Calculated properties

PBEsol run on cubic ZnS, +2% uniaxial deformation along [001], cell otherwise fixed finished: lowest ω_opt(Γ) (< 0 if imaginary) = 270.1 cm^-1, mean electronic dielectric constant ε_∞ = 6.078, zero-frequency electronic refractive index (directional average) = 2.465, birefringence Δn (n_e − n_o) = 0.016; vs measured: unstrained ZnS (sphalerite, F-43m): refractive index 2.368 (visible); unstrained ZnS (wurtzite, P63mc): size of the birefringence 0.02; unstrained ZnS (zincblende, F-43m): electronic permittivity 5.07